DFT results

| compound | space group | case | method | surface energy γ [J/m^2] |
|---|---|---|---|---|
| cubic Pd$_6$CuTe | Fm$\bar{3}$m | (111) face | DFT-r2SCAN | 1.10 |
| orthorhombic RbSn$_3$Te$_4$ | Cmmm | (110) face | r2SCAN+rVV10 | 0.26 |
| tetragonal Tb$_2$HfAl$_9$ | P4/mmm | (110) face | DFT-r2SCAN | 1.36 |
| monoclinic Nd$_2$Nb$_3$Si$_4$ | P2$_1$/c | (100) face | DFT-r2SCAN | 1.39 |
| rhombohedral NaRhSe$_2$ | R$\bar{3}$m | (10$\bar{1}$4) face | r2SCAN+rVV10 | 0.69 |
| ZrW2 | Fd-3m | (211) surface | DFT-PBEsol | 3.33 |
| tetragonal YPd$_2$Si$_2$ | I4/mmm | (101) face | DFT-r2SCAN | 1.66 |
| ErCu4Be | P-6m2 | (0001) surface | DFT-r2SCAN | 1.64 |
| monoclinic La$_4$Nd$_4$O$_7$S$_4$ | Cm | (11$\bar{1}$) face | DFT-r2SCAN | 0.63 |
| tetragonal AgAlSnSe$_4$ | I$\bar{4}$ | (110) face | DFT-r2SCAN | 0.56 |
| catangasite (Ca$_3$Ga$_3$TaSi$_2$O$_{14}$) | - | (02$\bar{2}$1) face | DFT-r2SCAN | 1.25 |
| ZnFeCrO$_4$ spinel | Imma | (110) face | r2SCAN+U | 1.46 |